DFT results

[r2SCAN] Ta4NbMn5 (P4/mmm): density of states at the Fermi level = 0.23 per eV per atom
[r2SCAN+rVV10] GdKS2 (R-3m): energy offset ΔE to the next same-spin valence band = 0.00 eV
[r2SCAN] GaNi2Ti2 (P4/mbm): 3d-projected local density of states at the Fermi level per eV per titanium atom = 0.69, 3d-projected local density of states at the Fermi level per eV per nickel atom = 0.30, 4s-projected local density of states at the Fermi level per eV per gallium atom = 0.016, 4p-projected local density of states at the Fermi level per eV per gallium atom = 0.24
[r2SCAN shifted to the HSE06 gap] Cu2O5Se (C2/c): static refractive index n(0) = 2.09, ε∞ = 4.36, real refractive index (589 nm) = 2.19, long-wavelength birefringence = 0.060, birefringence at a wavelength of 589 nm = 0.079, Vd = 12
[r2SCAN] ZrNiAl-type AlPdGd: 5d-projected local density of states at the Fermi level per eV per gadolinium atom = 0.69, 4f-projected local density of states at the Fermi level per eV per gadolinium atom = 0.043, 4d-projected local density of states at the Fermi level per eV per palladium atom = 0.17, 3p-projected local density of states at the Fermi level per eV per aluminum atom = 0.54
[r2SCAN+U+rVV10] Fe2BaTlCl8 (C2/m): absolute value of the spin moment μS at the Fe site (SOC included) = 3.71 Bohr magnetons, total ms (with SOC) = 9.00 μB per formula unit
[r2SCAN] Al5Mn2Nb (I4/mmm): density of states at the Fermi level = 0.41 per eV per atom
[r2SCAN] Ga3CuGd (I4mm): E_form = -0.54 eV/atom
[r2SCAN] Sc3Zr3FeBi2 (P-62m): local magnetic moment on Sc = 0.14 Bohr magnetons, local magnetic moment on Fe = 2.31 Bohr magnetons
[r2SCAN] SnGaO2 (R-3m): ratio of absorption cross-section to particle volume for a small sphere suspended in water at wavelengths of 400 to 700 nm = 45 μm²/μm³, ratio of absorption cross-section to particle volume for a small sphere suspended in water at wavelengths of 700 to 1350 nm = 0.82 μm²/μm³
[r2SCAN] PbYbF6 (C2/m): ⟨q_Bader⟩(Pb) = 2.11 e, ⟨q_Bader⟩(Yb) = 2.34 e, ⟨q_Bader⟩(F) = -0.74 e
[r2SCAN] Ga3RuY2 (R-3m): electric field gradient Vzz at Y = 4.54 ×10²¹ V/m², (Vxx − Vyy)/Vzz at the Y site = 0.00, electric field gradient Vzz at Ru = 5.17 ×10²¹ V/m², (Vxx − Vyy)/Vzz at the Ru site = 0.00, absolute value of the nuclear quadrupole coupling constant of ruthenium = 57.5 MHz, position of the highest-frequency peak in the ruthenium NQR spectrum = 17.3 MHz
[r2SCAN] Al2Au4Ti3 (P-3m1): E_form = -0.45 eV/atom
[r2SCAN] GaIr2Mg (P4/mmm): D(EF) with spin-orbit interaction = 0.27 per eV per atom
[r2SCAN] Ni4AgS8 (F-43m): net magnetization = 0.036 T, spin polarization P at the Fermi energy = 47 %
[r2SCAN] Sn2NiCa2 (C2/m): elastic modulus c46 = 2.8 GPa